First-principles data

aqueous Ga–As oxidation reaction between Br2 and the Ga(OH)2(H2O)–AsH2 molecular cluster model of GaAs, extra explicit H2O: 3, etchant: 1 mol/L, reaction type: multistep oxidation
functional: ωB97M-V/SMD//B3LYP-D4
remark: this method missed its lab check; includes the metal's uptake of water; the metal may hold too few waters
Gibbs energy of the first intermediate relative to the separated reactants (with the bond whole and no new group other than water on the metal after the oxidant has split, 25 °C): -142.7 kJ/mol

reaction of the F⁻ anion with the silicon nitride model compound SiF3-N(SiH3)2 to break the Si–N bond under aqueous conditions, 2 additional explicit H₂O, etchant at 1 mol L⁻¹, associative reaction path
functional: DLPNO-CCSD(T)/CBS//B3LYP-D4 plus ωB97M-V/SMD solvation
remark: this method missed its lab check
Gibbs energy of the first intermediate relative to the separated reactants (adduct, 25 °C): -45.6 kJ/mol
Gibbs energy of the second transition state relative to the separated reactants (Si-O forms, 25 °C): -17.2 kJ/mol
Gibbs energy of the second intermediate relative to the separated reactants (adduct, 25 °C): -19.1 kJ/mol
Gibbs energy of the third transition state relative to the separated reactants (2 H transfers, 25 °C): 26.6 kJ/mol
Gibbs energy of the third intermediate relative to the separated reactants (adduct, 25 °C): -39.4 kJ/mol
Gibbs energy of the fourth transition state relative to the separated reactants (Si-N breaks, 25 °C): -38.2 kJ/mol

P–O scission by HF2⁻(aq) in PO(OH)2-OPO(OH)2 (PSG cluster model), 3 additional explicit H₂O, etchant at 1 mol L⁻¹, associative reaction path
functional: PBE0-D3(BJ)/SMD//B3LYP-D4
remark: this method missed its lab check
Gibbs energy of the first intermediate relative to the separated reactants (adduct, 25 °C): 6.4 kJ/mol

Si-H bond cleavage in Si(OSiH3)3-H (cluster model of Si native oxide) by aqueous OH⁻, 3 additional explicit H₂O, etchant at 1 mol L⁻¹, associative reaction path
functional: ωB97M-V/SMD//B3LYP-D4
remark: this method missed its lab check
Gibbs energy of the first intermediate relative to the separated reactants (adduct, 25 °C): 4.4 kJ/mol
Gibbs energy of the second intermediate relative to the separated reactants (with the bond broken and a new group on the center, 25 °C): 18.4 kJ/mol